Computed values

AgCaCoGe2 [#22]
functional: PBEsol+DMFT
calculated bandgap energy: 0.00 eV

orthorhombic perovskite bismuth indate [#33]
functional: r2SCAN+D4
calculated bandgap energy: 3.47 eV

rock salt zinc oxide [#225], [001] axis strained by +1%, remaining dimensions unchanged
functional: r2SCAN50
calculated bandgap energy: 6.54 eV
observed: unstrained ZnO (phase not stated): band gap 3.44 eV (low temperature, low-temperature optical spectroscopy)

La2O3 (lanthanum oxide) [#60]
functional: DFT-HSE06
calculated bandgap energy: 5.43 eV
observed: La2O3 (P-3m1): band gap 5.5 eV